Calculated properties

C18H48GeSi4 [R3, rhombohedral] by r2SCAN+rVV10 → effective hole mass parallel to the ab plane 13 m_e, c-axis hole mass mh,c 10 m_e
C14H14FeO7 [P2_1, monoclinic] by r2SCAN+rVV10 → m*h,b 33 m_e
Sr11P10 [Immm] by r2SCAN+rVV10 → c-axis hole mass mh,c 0.20 m_e, hole effective mass along the a axis 0.56 m_e, m*h,b 0.71 m_e
Li4AlAsO6 [C2] by r²SCAN → [101] hole mass 1.1 m_e, m*h,b 2.4 m_e, [10−1] hole mass 4.5 m_e
Au5Tb2F21 [P-1, triclinic] by r²SCAN → hole effective mass along a direction 14° from [01−1] 24 m_e, effective hole mass along a direction 13° from the a axis 35 m_e
RbThTe2Cl [P21/m] by r2SCAN+rVV10 → hole effective mass at 2 degrees from the crystallographic c direction 0.73 m_e, m*h,b 1.8 m_e, hole effective mass at 2° from the a* axis 11 m_e
SmKHP3O10 [P-1, triclinic] by r²SCAN → effective hole mass along a direction 9° from the a axis 4.4 m_e, effective mass of holes at 15° to the ab-plane normal 10 m_e, effective mass of holes at 9° to the ac-plane normal 16 m_e
PdSr3As2 [Pnma, orthorhombic] by r2SCAN+rVV10 → m*h,b 0.17 m_e, hole effective mass along the a axis 3.0 m_e, c-axis hole mass mh,c 4.8 m_e
CsNaPbS2 [C2/m] by r2SCAN+rVV10 → m*h,b 2.0 m_e, hole effective mass at 9° from the a* axis 4.6 m_e, hole effective mass at 9 degrees from the crystallographic c direction 19 m_e
Ga2BaBr6 [R3, rhombohedral] by r2SCAN+rVV10 → effective hole mass parallel to the ab plane 9.2 m_e, c-axis hole mass mh,c 1.1 m_e
MnNaSi2O6 pyroxene by r2SCAN+U → hole effective mass at 3 degrees from the crystallographic c direction 2.5 m_e, m*h,b 14 m_e, hole effective mass at 3° from the a* axis 48 m_e
CaMgZnF6 [P-31c] by r²SCAN → effective hole mass parallel to the ab plane 17 m_e, c-axis hole mass mh,c 35 m_e
CeO5Se [C2/c, monoclinic] by r²SCAN → c-axis hole mass mh,c 0.57 m_e
CsPd(SO4)2 [C2/m] by r²SCAN → m*h,b 4.1 m_e, hole effective mass along the a axis 14 m_e
Tl3Mg2UTe6 [C2/m] by r2SCAN+rVV10 → m*h,b 2.6 m_e, hole effective mass along the a axis 2.6 m_e, effective mass of holes along c* 8.0 m_e
FeF4 [P2_1/c, monoclinic] by r2SCAN+U+rVV10 → c-axis hole mass mh,c 4.5 m_e, m*h,b 4.8 m_e
LiFeSe2O6 [I-42d, tetragonal] by r2SCAN+U → effective hole mass parallel to the ab plane 16 m_e, c-axis hole mass mh,c 15 m_e
HfAg2Rb2Se4 [C222, orthorhombic] by r2SCAN+rVV10 → hole effective mass along the a axis 0.65 m_e, c-axis hole mass mh,c 0.71 m_e, m*h,b 2.3 m_e
AcAg2NaF8 [I422, tetragonal] by r²SCAN → effective hole mass parallel to the ab plane 20 m_e
AgYCaSe3 [P2_1/m, monoclinic] by r²SCAN → m*h,b 0.31 m_e, hole effective mass at 6° from the a* axis 2.4 m_e, hole effective mass at 6 degrees from the crystallographic c direction 19 m_e
Pr4O4(AsO4)Br [P42/m] by r²SCAN → effective hole mass parallel to the ab plane 3.3 m_e
NaIn(CO3)2 [R-3] by r²SCAN → effective hole mass parallel to the ab plane 3.2 m_e
Ni2GaO5B [Pbam, orthorhombic] by r2SCAN+U → m*h,b 1.3 m_e, c-axis hole mass mh,c 5.2 m_e
Cu3O2H2F4 [P2_1/c, monoclinic] by r²SCAN → effective hole mass along a direction 6° from the a axis 2.8 m_e, effective mass of holes at 6° to the ab-plane normal 7.4 m_e, m*h,b 12 m_e